Simulation summary

crystal  space group  case  functional  remark  calculated bandgap [eV]
GaInSe₂  R3m  +1.5% [1-100] uniaxial strain  DFT (LDA)  doubtful: the gap is so narrow that the bands may be crossed or inverted  0.12